First-principles data

Rh(C2H5)Cl2* → RhCl2* + C2H5* on Rh(111) by RPBE//rev-vdW-DF2 -> activation barrier from the adsorbed reactant 0.75 eV
bare Ru(0001), reaction HfCp2Me2 → C12H15Hf* + H* (by C-H scission; HfCp2Me2 = bis(cyclopentadienyl)dimethylhafnium) at a full inhibitor layer of pyridine (bound by pyridine → pyridine*; 2.5 per nm²), less one molecule per cell,, 1.57 nm² cell, gas at 10 Pa by transition-state theory on rev-vdW-DF2//r2SCAN+rVV10 (remark: not checked against measurements; with estimated vibrations) -> Arrhenius activation energy of the reaction from the adsorbed state (250 °C) 0.47 eV, log10 of the rate constant of the reaction from the adsorbed state in s⁻¹ (250 °C) 8.6, log10 of the reverse rate constant in s⁻¹ (250 °C) 3.7, log10 of the reaction probability per collision (250 °C) 0.0
gaseous Si(OMe)3(OEt), name: ethoxytrimethoxysilane by B2GP-PLYP-D3(BJ)//ωB97X-D3(BJ) (remark: not checked against measurements) -> vertical ionization energy 10.25 eV, adiabatic ionization energy 9.51 eV
quartz (silica) (P3_221), Pt at an interstitial site (Pt_i), net spin 0 μB at charge +2 and 1 μB at charge +1 by HSE06 (remark: such values missed their lab check) -> relaxation energy (charge +2, from the geometry of charge +1) 1.39 eV, Huang Rhys factor (charge +2, from the geometry of charge +1) 55, effective phonon energy (charge +2, along the +2/+1 configuration coordinate) 20 meV, relaxation energy (charge +1, from the geometry of charge +2) 1.86 eV, Huang Rhys factor (charge +1, from the geometry of charge +2) 110, effective phonon energy (charge +1, along the +2/+1 configuration coordinate) 15 meV
boron nitride (F-43m), in tension along [110], other stresses relaxed by r2SCAN (remark: not checked against measurements; in r2SCAN an instability sets in before the peak) -> engineering tensile strain at the peak stress 22.5 %
removal of OH from gaseous PtO(OH)2 to leave PtO(OH) by ωB97M-V//ωB97X-D3(BJ) (remark: not checked against measurements) -> bond dissociation energy at 0 K 2.19 eV
ZnF2(110) with one added ZnF2 unit, reaction Zn* + 2 F* + CH4(g) → ZnF(CH3)(g) + HF(g) at the added Zn atom (originally bonded to 5 F), 1.65 nm² cell by ωB97M-V//r2SCAN+rVV10 (remark: r2SCAN+rVV10 missed its lab check on which materials etch) -> overall reaction energy per atom removed 2.99 eV
gas-phase reaction AuMe3(PMe3) + NH3 → AuMe2(NH2)(PMe3) + CH4 by ωB97M(2)//PBE0-D3(BJ) (remark: not checked against measurements; the barrier from the reactants' complex may be much higher) -> activation enthalpy at 298 K (one step, from separated reactants) 173.3 kJ/mol
bare α-Al2O3 (0001) substrate, C atom (bonded to N and 2 C; C-N 1.36 Å, C-C 1.40 to 1.41 Å) of intact adsorbed benzotriazole, coverage 0.73 per nm² by HSE06 ΔSCF on r2SCAN+rVV10 geometries (remark: its lab check passed, but had no case like this) -> core-level C 1s binding energy (from the vacuum level of the adsorbate-free surface, calibrated to one measured line) 291.00 eV
amorphous InGaZnO4 of low density (4.75 g/cm³), O atom (neighbours Zn at 2.08 Å (which has 4 O), In at 2.18 Å (6 O), In at 2.19 Å (5 O), In at 2.27 Å (5 O)), defect-free, quenched sample 3, 1 eV broadening, energy scale calibrated to ZnO's measured peak by LAK with a full core hole on r2SCAN geometries (remark: such values missed their lab check; a learned potential made the glass) -> onset of the O K-edge absorption (where the cross-section reaches 0.25 Mb) 531.61 eV, centroid of the O K-edge absorption (over 528 to 548 eV) 537.98 eV, peak energy of the O K-edge absorption (1st of 2 peaks) 533.0 eV, peak energy of the O K-edge absorption (2nd of 2 peaks) 536.5 eV
amorphous In-Ga oxide (In:Ga = 1:2), In atom (neighbours O at 2.08, 2.09, 2.14, 2.17, 2.21 and 2.34 Å; nearest metal Ga at 2.85 Å; 5.03 Å from the defect) at an O vacancy (charge +1; the missing O was bonded to 1 In and 3 Ga; nearest metals Ga at 1.8 Å, Ga at 1.8 Å, Ga at 2.3 Å, In at 2.8 Å and Ga at 3.1 Å) by HSE06 on r2SCAN geometries (remark: a learned potential made the glass; this form is never the stable one in HSE06) -> net s spin on the atom (in its PAW sphere) 0.004 electrons, net p spin on the atom (in its PAW sphere) 0.001 electrons, net d spin on the atom (in its PAW sphere) 0.001 electrons
monoclinic hafnium oxide, H–Sn complex (H_i–Sn_Hf), charge 0, spin 1/2, about C1 symmetry, nucleus: O with 1 H at 0.97 Å, 2 Hf at 2.14 to 2.24 Å and 1 Sn at 2.29 Å, 2.29 Å from the atom with the most spin by HSE06 (remark: this charge is never the stable one) -> principal ¹⁷O hyperfine value (smallest in size) -72.5 MHz, principal ¹⁷O hyperfine value (middle in size) -72.8 MHz, principal ¹⁷O hyperfine value (largest in size) -98.8 MHz, core-polarization part of the isotropic ¹⁷O hyperfine coupling 5.89 MHz
gas-phase dissociation Ru(CO)4(CNMe)⁻ (in loosely held pieces) → Ru(CO)3(CNMe)⁻ + CO, CNMe: methyl isocyanide by ωB97M-V//ωB97X-D3(BJ) (remark: not checked against measurements) -> dissociation energy at 0 K 0.74 eV
reaction of adsorbed TaH2 with adsorbed H to form adsorbed TaH and H2 on the N-terminated (10-11) surface of ε-TaN by harmonic transition-state theory on optB88-vdW//rev-vdW-DF2 (remark: the same calculation in rev-vdW-DF2 missed its lab check on barriers; freeing the products takes more than this barrier; an earlier saddle may be higher; a reactant or product has no intact minimum) -> log10 of the forward rate constant in s⁻¹ (200 °C, per site at unit coverages) -2.2, log10 of the forward rate constant in s⁻¹ (300 °C, per site at unit coverages) 0.6, log10 of the forward rate constant in s⁻¹ (400 °C, per site at unit coverages) 2.5
Cl–Si(100)(2×1) with one Si–Cl bond per dimer atom, Si atom (in H2ISi; bonded to 2 H and I, and to Cl of the surface) of reacted SiH2I2 (split into ClH2ISi (with Cl from the slab, with no bond to the surface) and I (on Si)), coverage 0.85 per nm² by r2SCAN ΔSCF on r2SCAN+rVV10 geometries (remark: not checked against measurements; other products may be lower) -> core-level Si 2p3/2 binding-energy shift (relative to Si bonded to 2 H and 2 I in gaseous SiH2I2) -0.45 eV, initial-state part of the Si 2p3/2 shift (relative to Si bonded to 2 H and 2 I in gaseous SiH2I2) 0.30 eV, final-state (screening) part of the Si 2p3/2 shift (relative to Si bonded to 2 H and 2 I in gaseous SiH2I2) -0.75 eV
freestanding Hf0.5Zr0.5O2 membrane with (100) faces and 6 cation layers, derived from the antipolar orthorhombic Pbca polymorph, indexed on a 10.0 × 5.2 × 5.1 Å cell, Hf and Zr in alternate planes, with 2 × (O replaced by 2 F) on each face per 27 Å² cell by r2SCAN on r2SCAN+rVV10 geometries (remark: not checked against measurements) -> surface energy (mean of both faces, relative to the crystal and free HF and H2O at 0 K) -1.16 J/m2, energy relative to the bulk monoclinic (P21/c) phase and free HF and H2O at 0 K -278.3 meV per cation, energy of the crystal that it was cut from relative to the bulk monoclinic (P21/c) phase 40.9 meV per cation, energy change from the bare film (per O replaced by 2 F, taking up HF and giving off H2O, negative if favorable) -2.601 eV, magnitude of the difference between its faces' vacuum levels 0.00 eV
single gas-phase pair of neutral He and Cl atoms, lowest electronic state found, relative to the separate atoms by scalar-relativistic CCSD(T) (remark: not checked against measurements) -> interaction energy (0.05 Å apart) 7008.8 eV, interaction energy (0.07 Å apart) 4488.0 eV, interaction energy (0.1 Å apart) 2682.5 eV, interaction energy (0.125 Å apart) 1892.4 eV, interaction energy (0.15 Å apart) 1402.4 eV, interaction energy (0.2 Å apart) 857.9 eV
CH3NH(ads) → CH3(ads) + NH(ads) on δ-Ni2Si(100) with Ni termination, axes b < a < c by RPBE//rev-vdW-DF2 (remark: not checked against measurements) -> reaction energy (each species adsorbed separately) 0.40 eV
amorphous Si3N4 with 4.3 NH2 and 4.3 NH per nm², MoO2Cl2 adsorbed on a full inhibitor layer of 1,2,4-triazole (bound by triazole + NH2* → C2H2N3* + NH3; 3.4 per nm²), less one molecule per cell,, 1.16 nm² cell by rev-vdW-DF2//r2SCAN+rVV10 (remark: not checked against measurements; one patch of a glass that a learned potential made; the slab has a lower form) -> molecular adsorption energy (negative if bound) -1.24 eV
OSG (SiCOH) with one methyl group per three Si atoms (modeled as Si30C10O55H30), reaction Si-O + H2 → Si-H + H-O of one molecule with one Si-O bond, at one 1.63 Å bond picked for a low product, with the attacked Si bonded to 3 O and 1 C, and the leaving O to 2 Si at an angle of 145° to the bond, before the molecule comes by r2SCAN+rVV10 (remark: the glass is a bond-switching model) -> Bader charge of the attacked Si 3.16 e, Bader charge of the leaving O -1.64 e
second intermediate in the aqueous cleavage of the Ge-Ge bond of Ge(GeH3)(OH)2-GeH3 (a cluster model of germanium) by HF with acetic acid, 3 further explicit waters, etchant at 1 mol/L, its parts already together, associative path; at this point: with the bond broken and a new group on the center by ωB97M-V/SMD//B3LYP-D4 -> intrinsic atomic orbital charge on the central Ge 1.39 e, intrinsic atomic orbital charge on the leaving Ge -0.37 e, Ge-F Wiberg bond order (new bond) 0.62
tantalum (Im-3m), freestanding 1.4 nm (110) film, 6 atomic layers, 300 K, current along [1-1-1], by projection on atomic spheres by r2SCAN -> share of the ballistic conductance (layer 1 from the top) 18.5 %, share of the ballistic conductance (layer 2 from the top) 14.3 %, share of the ballistic conductance (layer 3 from the top) 17.2 %
Cu(111) (clean surface), Si2Cl6 adsorbed, 0.88 nm² cell by r2SCAN+rVV10 (remark: a lower, reacted state exists) -> shortest distance from the molecule's Cl to the surface's Cu 3.20 Å, net Bader charge of the adsorbed molecule -0.06 e
the gas-phase dissociative electron attachment e⁻ + PH2(SiMe3) → PH2⁻ + SiMe3 by r2SCAN-D4//ωB97X-D3(BJ) (remark: not checked against measurements) -> thermochemical threshold energy at 0 K 1.89 eV